an O vacancy near the interface of amorphous SiO2 on β-Ga2O3(010), 0.9 Å into the β-Ga2O3 from interface 1, at a site bonded to 3 Ga by HSE06 hybrid DFT (remark: one site in one model; this method missed its lab check) → effective correlation energy U (charge +1) -0.49 eV
near-interface V_Si in the Hf₀.₅Zr₀.₅O₂/SiO₂/Si(001) gate stack, in Si, 7.2 Å from interface 1 (upper Si(001) face in contact with SiO₂), site coordinated by 4 Si by TASK (remark: one site in one model; a nearby site is lower; a lower state of another sort isn't counted; the same calculation in HSE06 missed its lab check) → effective correlation energy U (charge +1) 0.43 eV
V_O defect in the interface region of Al₂SiO₅ on GaN(0001), 1.1 Å into a-Al₂SiO₅ from interface 2, N-face GaN(0001̄)/a-Al₂SiO₅, site bonded to 2 Al and 1 Si by HSE06 hybrid DFT (remark: one site in one model; a lower structure may be missing; this method missed its lab check) → effective correlation energy U (charge +1) -1.25 eV
a Ga vacancy near the interface of Al2O3 on As-terminated In0.5Ga0.5As(001), 5.4 Å into the In0.5Ga0.5As from interface 1, the upper As-terminated (001) face of In0.5Ga0.5As against Al2O3, at a site bonded to 4 As by TASK (remark: one site in one model; the defect moves or rebonds away from this site; the same calculation in HSE06 missed its lab check) → effective correlation energy U (charge +2) -0.45 eV
a Ge vacancy near the interface of HfO2 on Ge(001), 1.8 Å into the Ge from interface 1, the upper (001) face of Ge against HfO2, at a site bonded to 4 Ge by TASK (remark: one site in one model; the defect moves or rebonds away from this site; includes a wider rearrangement of the stack; not converged with the cell's size; the same calculation in HSE06 missed its lab check) → effective correlation energy U (charge +2) 1.13 eV, effective correlation energy U (charge +1) 0.69 eV
a Ga vacancy near the interface of Si3N4 on the polar faces of Al0.25Ga0.75N, 3.2 Å into the Al0.25Ga0.75N from interface 1, the metal face, (0001), of Al0.25Ga0.75N against Si3N4, at a site bonded to 4 N by TASK (remark: one site in one model; the same calculation in HSE06 missed its lab check) → effective correlation energy U (charge -1) 0.33 eV, effective correlation energy U (charge -2) 0.47 eV
near-interface Ga vacancy, HfO₂ on (0001) GaN, 4.2 Å into the GaN from interface 2 (N-face (0001̄) GaN against HfO₂), site bonded to 4 N by r2SCAN meta-GGA (remark: one site in one model; the defect moves or rebonds away from this site; includes a wider rearrangement of the stack; the same calculation in HSE06 missed its lab check) → effective correlation energy U (charge +2) -0.57 eV
Ga_Hf point defect close to the interface of amorphous HfO₂ on amorphous InGa₃Zn₂O₈, 1.5 Å from interface 2 in a-HfO₂, coordinated by 6 O by TASK (remark: one site in one model; includes a wider rearrangement of the stack; involves a charge at which the stack's own anions bond to each other; the same calculation in HSE06 missed its lab check) → effective correlation energy U (charge 0) 0.39 eV
single arsenic vacancy near the interface of fully strained In₀.₅Ga₀.₅As on (001)-oriented InP, 9.6 angstroms inside the In₀.₅Ga₀.₅As from interface 2, at a site with 2 Ga and 2 In bonds by HSE06 hybrid DFT (remark: one site in one model; not converged with the cell's size; this method missed its lab check) → effective correlation energy U (charge 0) -0.10 eV, effective correlation energy U (charge -1) 0.46 eV
near-interfacial V_Ge center in an Al₂O₃-on-Ge(001) stack, in Ge, 7.6 Å from interface 1 (upper Ge(001) face in contact with Al₂O₃), site coordinated by 4 Ge by TASK (remark: one site in one model; includes a wider rearrangement of the stack; a nearby site is lower; a lower state of another sort isn't counted; not converged with the cell's size; the same calculation in HSE06 missed its lab check) → effective correlation energy U (charge -3) 0.32 eV
a-InGaZnO (In:Ga:Zn = 4:1:1) with one O atom replaced by N, O site, d(In–O) = 2.04, 2.09, 2.12 Å in the defect-free cell by HSE06 (relaxed in HSE06) (remark: a learned potential made the glass; not checked against measurements, and a related check on crystals missed; one site in one model) → effective correlation energy U 0.11 eV
interstitial oxygen near the interface between amorphous Al₂O₃ and the underlying amorphous In₃GaZn₂O₈, z = 5.0 Å into a-Al₂O₃ (z = 0 at interface 2), bonding neighbors: q = 0, 2 Al + 1 O, and q = -2, 3 Al by HISS (remark: one site in one model; its depth differs with its charge; the same calculation in HSE06 missed its lab check) → effective correlation energy U (charge -1) -1.65 eV
interstitial O near the interface of amorphous HfO2 on amorphous In3GaZn2O8, 5.1 Å into the amorphous HfO2 from interface 1, bonded to 3 Hf + 1 O at charge +2, bonded to 3 Hf at charge -2 by r2SCAN meta-GGA (remark: one site in one model; includes a wider rearrangement of the stack; the defect moves or rebonds away from this site; the same calculation in HSE06 missed its lab check) → effective correlation energy U (charge -1) -0.18 eV
Si_Al point defect close to the interface of amorphous Al₂O₃ on amorphous SiO₂, 1.7 Å from interface 2 in a-Al₂O₃, coordinated by 4 O by HISS (remark: one site in one model; includes a wider rearrangement of the stack; not converged with the cell's size; an unsure charge correction; the same calculation in HSE06 missed its lab check) → effective correlation energy U (charge 0) -1.67 eV
interstitial O near the interface of amorphous SiO2 on amorphous InGaZnO4, 1.2 Å into the amorphous InGaZnO4 from interface 1, bonded to 1 In + 1 O at charge +2, bonded to 2 Ga + 1 In at charge -2 by HISS (remark: one site in one model; the defect moves or rebonds away from this site; the same calculation in HSE06 missed its lab check) → effective correlation energy U (charge 0) 1.32 eV
interstitial H near the interface of SiO2 on Si0.5Ge0.5(001) strained to Si, 0.9 Å into the amorphous SiO2 from interface 2, bonded to 1 O at charge +1, bonded to 1 Si at charge -1 by TASK (remark: one site in one model; its rebonding leaves an atom further out short of a bond; the same calculation in HSE06 missed its lab check) → effective correlation energy U (charge 0) 0.45 eV
Ga_Si near the SiO₂/Al₀.₂₅Ga₀.₇₅N polar-face interfaces, 2.3 Å inside a-SiO₂, from interface 1, the metal face (0001) of Al₀.₂₅Ga₀.₇₅N against SiO₂, at a 4-fold O-coordinated site by HISS (remark: one site in one model; includes a wider rearrangement of the stack; involves a charge at which the stack's own anions bond to each other; not converged with the cell's size; the same calculation in HSE06 missed its lab check) → effective correlation energy U (charge 0) -0.17 eV
a Si vacancy near the interface of SiO2 on 4H-SiC(11-20), 5.3 Å into the 4H-SiC from interface 1, at a site bonded to 4 C by HISS (remark: one site in one model; the same calculation in HSE06 missed its lab check) → effective correlation energy U (charge -2) 0.34 eV, effective correlation energy U (charge -3) 0.59 eV
interstitial oxygen near the interface between amorphous HfO₂ and the underlying amorphous Al₂O₃, z = 1.8 Å into a-HfO₂ (z = 0 at interface 1), bonding neighbors: q = +2, 2 Al + 1 O, and q = -2, 4 Al by TASK (remark: one site in one model; the defect moves or rebonds away from this site; not converged with the cell's size; its depth differs with its charge; the same calculation in HSE06 missed its lab check) → effective correlation energy U (charge 0) 0.45 eV, effective correlation energy U (charge -1) 0.66 eV
V_N defect in the interface region of Si₃N₄ on GaN(11̄00), d = 1.6 Å from interface 2 into GaN, NN: 4 Ga by HSE06 hybrid DFT (remark: one site in one model; this method missed its lab check) → effective correlation energy U (charge +1) 2.19 eV, effective correlation energy U (charge 0) 0.03 eV, effective correlation energy U (charge -1) 1.20 eV
near-interface oxygen vacancy in a-ZrO₂/a-SiO₂, at a depth of 1.4 Å in amorphous SiO₂ from interface 2, with 2 Si and 1 Zr nearest neighbors by HSE06 hybrid DFT (remark: one site in one model; this method missed its lab check) → effective correlation energy U (charge +1) -1.11 eV
interstitial H near the interface of nitrided SiO2 on Si(110), 5.1 Å into the amorphous SiO2 from interface 2, bonded to 1 O at charge +1, bonded to 1 Si at charge -1 by HSE06 hybrid DFT (remark: one site in one model; its depth differs with its charge; this method missed its lab check) → effective correlation energy U (charge 0) -1.90 eV
a-InGaZnO (In:Ga:Zn = 5:1:3) with one O atom replaced by N, per-site values, averaged by HSE06 (relaxed in HSE06) (remark: a learned potential made the glass; not checked against measurements, and a related check on crystals missed) → effective correlation energy U -0.03 eV
O at an interstitial site in amorphous In-Ga-Zn oxide (In:Ga:Zn = 2:3:1 at. ratio), where the defect of charge 0 is a peroxide species, first O coordinated to Ga at 1.97 Å and In at 2.33 and 2.57 Å, second to In at 2.28 and 2.43 Å by DD-PBE0 (remark: a learned potential made the glass; not checked against measurements, and a related check on crystals missed; a single hole may be bound too weakly; one site in one model) → effective correlation energy U -0.54 eV
near-interface hydrogen interstitial in a-Al₂O₃/bixbyite-In₂O₃(001), distance to interface 1 = 1.2 Å, in a-Al₂O₃, CN(O) = 1 at q = +1, CN(In) = 2 at q = -1 by r2SCAN meta-GGA (remark: one site in one model; its depth differs with its charge; the same calculation in HSE06 missed its lab check) → effective correlation energy U (charge 0) -3.79 eV
substitutional N on the O site in amorphous Ga-Zn-O (Ga:Zn = 2:1), O site, first coordination shell in the undefected structure: 2 Ga (1.82, 1.95 Å) + 1 Zn (1.98 Å) by HISS (remark: a learned potential made the glass; not checked against measurements, and a related check on crystals missed; a single hole may be bound too weakly; one site in one model) → effective correlation energy U 0.46 eV
P_In defect near the interface between Al₂O₃ and In-terminated InP(001), InP side of interface 1 (upper cation-terminated (001) face, against Al₂O₃), 0.9 Å deep, coordinated by 2 O + 2 P by HSE06 hybrid DFT (remark: one site in one model; includes a wider rearrangement of the stack; not converged with the cell's size; this method missed its lab check) → effective correlation energy U (charge -1) 0.17 eV
interstitial oxygen near the interface between amorphous Al₂O₃ and the underlying amorphous InGaZnO₄, on the a-InGaZnO₄ side, 4.4 Å from interface 1, bonds: 2 O at charge +2, 2 Ga and 1 Zn at charge -2 by TASK (remark: one site in one model; includes a wider rearrangement of the stack; the defect moves or rebonds away from this site; its depth differs with its charge; the same calculation in HSE06 missed its lab check) → effective correlation energy U (charge +1) -0.07 eV
substitutional Hf on the Si site near the Si(001) surface covered with HfO₂, 1.3 Å into the Si from interface 2, the lower (001) face of Si against HfO2, at a site bonded to 4 Si by HSE06 hybrid DFT (remark: one site in one model; includes a wider rearrangement of the stack; not converged with the cell's size; its depth differs with its charge) → effective correlation energy U (charge +1) -1.09 eV
interstitial O defect in the near-interface region of an amorphous HfO₂/monolayer WSe₂ stack, 0.2 Å into the monolayer WSe2 from interface 1, bonded to 1 Hf + 1 Se at charge 0, bonded to 3 Hf at charge -2 by HISS (remark: one site in one model; the defect moves or rebonds away from this site; not converged with the cell's size; its depth differs with its charge; the same calculation in HSE06 missed its lab check) → effective correlation energy U (charge -1) -2.60 eV
Cu_Ga point defect close to the interface of amorphous Al₂O₃ on amorphous InGa₃Zn₂O₈, 0.4 Å from interface 1 in a-InGa₃Zn₂O₈, coordinated by 4 O by r2SCAN meta-GGA (remark: one site in one model; includes a wider rearrangement of the stack; not converged with the cell's size; its depth differs with its charge) → effective correlation energy U (charge +2) 0.65 eV, effective correlation energy U (charge +1) -1.75 eV
single aluminum vacancy near the interface of fully strained Al₀.₂₅Ga₀.₇₅N on (0001)-oriented GaN, Al₀.₂₅Ga₀.₇₅N side, 1.6 Å from interface 1, adjacent GaN (0001) with Ga polarity, 4 N bonded site by HSE06 hybrid DFT (remark: one site in one model; this method missed its lab check) → effective correlation energy U (charge -1) 0.36 eV, effective correlation energy U (charge -2) 0.33 eV